1. Ba3Ag2Ga2 (C2/m, #12): r2SCAN unscreened plasma frequency 2.75 eV, root-mean-square Fermi velocity 3.33 ×10⁵ m/s, figure of merit ρ_0λ 23.6 ×10⁻¹⁶ Ω m², lowest free-carrier plasma energy 2.08 eV, largest principal plasma frequency 3.27 eV, figure of merit ρλ along the optimal transport axis 18.2 ×10⁻¹⁶ Ω m²
2. MgTiAuZn (F-43m, #216): r2SCAN unscreened plasma frequency 4.20 eV, root-mean-square Fermi velocity 4.61 ×10⁵ m/s, figure of merit ρ_0λ 13.4 ×10⁻¹⁶ Ω m²
3. Ca2Pt2Ga3Sn (Cm, #8): r2SCAN unscreened plasma frequency 4.58 eV, root-mean-square Fermi velocity 7.02 ×10⁵ m/s, figure of merit ρ_0λ 17.4 ×10⁻¹⁶ Ω m², lowest free-carrier plasma energy 3.86 eV, largest principal plasma frequency 5.52 eV, figure of merit ρλ along the optimal transport axis 12.4 ×10⁻¹⁶ Ω m²
4. Fe2NbIn (P4/mmm, #123): r2SCAN unscreened plasma frequency 2.48 eV, root-mean-square Fermi velocity 2.63 ×10⁵ m/s, figure of merit ρ_0λ 23.8 ×10⁻¹⁶ Ω m², lowest free-carrier plasma energy 2.27 eV, largest principal plasma frequency 2.85 eV, figure of merit ρλ along the optimal transport axis 19.4 ×10⁻¹⁶ Ω m²
5. Mg6Pd5Bi (Immm, #71): r2SCAN unscreened plasma frequency 5.17 eV, root-mean-square Fermi velocity 7.61 ×10⁵ m/s, figure of merit ρ_0λ 14.6 ×10⁻¹⁶ Ω m², lowest free-carrier plasma energy 4.83 eV, largest principal plasma frequency 5.47 eV, figure of merit ρλ along the optimal transport axis 13.3 ×10⁻¹⁶ Ω m²
6. ScPdAs (P6_3mc, #186): r2SCAN unscreened plasma frequency 0.34 eV, root-mean-square Fermi velocity 2.31 ×10⁵ m/s, lowest free-carrier plasma energy 0.28 eV, largest principal plasma frequency 0.37 eV
7. Ti4CoNiP2 (Pm, #6): r2SCAN unscreened plasma frequency 3.10 eV, root-mean-square Fermi velocity 2.89 ×10⁵ m/s, figure of merit ρ_0λ 15.6 ×10⁻¹⁶ Ω m², lowest free-carrier plasma energy 2.22 eV, largest principal plasma frequency 3.84 eV, figure of merit ρλ along the optimal transport axis 10.8 ×10⁻¹⁶ Ω m²
8. Mg6PtAu (R-3m, #166): r2SCAN unscreened plasma frequency 6.95 eV, root-mean-square Fermi velocity 11.0 ×10⁵ m/s, figure of merit ρ_0λ 11.4 ×10⁻¹⁶ Ω m², lowest free-carrier plasma energy 6.78 eV, largest principal plasma frequency 7.03 eV, figure of merit ρλ along the optimal transport axis 11.0 ×10⁻¹⁶ Ω m²
9. Li4Pt3Si (R32): r2SCAN unscreened plasma frequency 3.07 eV, root-mean-square Fermi velocity 4.26 ×10⁵ m/s, figure of merit ρ_0λ 25.7 ×10⁻¹⁶ Ω m², lowest free-carrier plasma energy 3.06 eV, largest principal plasma frequency 3.09 eV, figure of merit ρλ along the optimal transport axis 23.8 ×10⁻¹⁶ Ω m²
10. ZrNi6Sn (P4/mmm, #123): r2SCAN unscreened plasma frequency 2.69 eV, root-mean-square Fermi velocity 3.85 ×10⁵ m/s, figure of merit ρ_0λ 28.2 ×10⁻¹⁶ Ω m², lowest free-carrier plasma energy 2.63 eV, largest principal plasma frequency 2.72 eV, figure of merit ρλ along the optimal transport axis 26.8 ×10⁻¹⁶ Ω m²
11. Y2Sc2C2N (C2/m, #12): r2SCAN unscreened plasma frequency 1.23 eV, root-mean-square Fermi velocity 3.24 ×10⁵ m/s, figure of merit ρ_0λ 111 ×10⁻¹⁶ Ω m², lowest free-carrier plasma energy 0.96 eV, largest principal plasma frequency 1.43 eV, figure of merit ρλ along the optimal transport axis 85.0 ×10⁻¹⁶ Ω m²
12. Mo2Rh5Pt (Amm2, #38): r2SCAN unscreened plasma frequency 4.10 eV, root-mean-square Fermi velocity 3.34 ×10⁵ m/s, figure of merit ρ_0λ 10.7 ×10⁻¹⁶ Ω m², lowest free-carrier plasma energy 3.94 eV, largest principal plasma frequency 4.19 eV, figure of merit ρλ along the optimal transport axis 10.5 ×10⁻¹⁶ Ω m²
13. La2Pd3Zn6 (P-62m): r2SCAN unscreened plasma frequency 4.36 eV, root-mean-square Fermi velocity 5.22 ×10⁵ m/s, figure of merit ρ_0λ 14.8 ×10⁻¹⁶ Ω m², lowest free-carrier plasma energy 3.91 eV, largest principal plasma frequency 5.14 eV, figure of merit ρλ along the optimal transport axis 9.90 ×10⁻¹⁶ Ω m²
14. CaAg5Ga7 (Imm2, #44): r2SCAN unscreened plasma frequency 4.67 eV, root-mean-square Fermi velocity 7.44 ×10⁵ m/s, figure of merit ρ_0λ 17.8 ×10⁻¹⁶ Ω m², lowest free-carrier plasma energy 4.60 eV, largest principal plasma frequency 4.80 eV, figure of merit ρλ along the optimal transport axis 17.4 ×10⁻¹⁶ Ω m²
15. NiAu2Zn (Fm-3m, #225): r2SCAN unscreened plasma frequency 7.36 eV, root-mean-square Fermi velocity 8.37 ×10⁵ m/s, figure of merit ρ_0λ 7.68 ×10⁻¹⁶ Ω m²
16. Hf3VGa2N2 (P3m1, #156): r2SCAN unscreened plasma frequency 3.00 eV, root-mean-square Fermi velocity 4.24 ×10⁵ m/s, figure of merit ρ_0λ 28.0 ×10⁻¹⁶ Ω m², lowest free-carrier plasma energy 0.69 eV, largest principal plasma frequency 3.64 eV, figure of merit ρλ along the optimal transport axis 19.5 ×10⁻¹⁶ Ω m²
17. La4SnBi2 (I-42d, #122): r²SCAN+rVV10 unscreened plasma frequency 1.49 eV, root-mean-square Fermi velocity 1.94 ×10⁵ m/s, figure of merit ρ_0λ 46.4 ×10⁻¹⁶ Ω m², lowest free-carrier plasma energy 1.38 eV, largest principal plasma frequency 1.54 eV, figure of merit ρλ along the optimal transport axis 43.1 ×10⁻¹⁶ Ω m²
18. Ba2NiRhIn4 (Amm2, #38): r2SCAN unscreened plasma frequency 3.60 eV, root-mean-square Fermi velocity 5.04 ×10⁵ m/s, figure of merit ρ_0λ 20.1 ×10⁻¹⁶ Ω m², lowest free-carrier plasma energy 3.39 eV, largest principal plasma frequency 3.90 eV, figure of merit ρλ along the optimal transport axis 17.1 ×10⁻¹⁶ Ω m²
19. Ba2PtAuZn6 (Fm-3m): r2SCAN unscreened plasma frequency 3.31 eV, root-mean-square Fermi velocity 4.32 ×10⁵ m/s, figure of merit ρ_0λ 22.1 ×10⁻¹⁶ Ω m², spin polarization of the current 22 %
20. TiNi3Al2 (P-3m1, #164): r2SCAN unscreened plasma frequency 3.27 eV, root-mean-square Fermi velocity 3.05 ×10⁵ m/s, figure of merit ρ_0λ 15.7 ×10⁻¹⁶ Ω m², lowest free-carrier plasma energy 3.18 eV, largest principal plasma frequency 3.32 eV, figure of merit ρλ along the optimal transport axis 15.0 ×10⁻¹⁶ Ω m²
21. Ti2AsSe6 (C2/m): r²SCAN+rVV10 unscreened plasma frequency 2.19 eV, root-mean-square Fermi velocity 3.88 ×10⁵ m/s, figure of merit ρ_0λ 45.0 ×10⁻¹⁶ Ω m², lowest free-carrier plasma energy 0.74 eV, largest principal plasma frequency 3.27 eV, figure of merit ρλ along the optimal transport axis 22.6 ×10⁻¹⁶ Ω m²
22. NbV2Mn3 (P4/mmm, #123): r2SCAN unscreened plasma frequency 2.57 eV, root-mean-square Fermi velocity 2.76 ×10⁵ m/s, figure of merit ρ_0λ 23.1 ×10⁻¹⁶ Ω m², lowest free-carrier plasma energy 0.97 eV, largest principal plasma frequency 3.07 eV, figure of merit ρλ along the optimal transport axis 16.6 ×10⁻¹⁶ Ω m²
23. La2RuAgN (P4/mmm, #123): r2SCAN unscreened plasma frequency 4.06 eV, root-mean-square Fermi velocity 6.01 ×10⁵ m/s, figure of merit ρ_0λ 18.7 ×10⁻¹⁶ Ω m², lowest free-carrier plasma energy 3.94 eV, largest principal plasma frequency 4.28 eV, figure of merit ρλ along the optimal transport axis 18.6 ×10⁻¹⁶ Ω m²
24. CuMnRhSe4 (Imma, #74): r2SCAN unscreened plasma frequency 1.82 eV, root-mean-square Fermi velocity 2.59 ×10⁵ m/s, figure of merit ρ_0λ 40.6 ×10⁻¹⁶ Ω m², lowest free-carrier plasma energy 1.61 eV, largest principal plasma frequency 2.06 eV, figure of merit ρλ along the optimal transport axis 35.7 ×10⁻¹⁶ Ω m²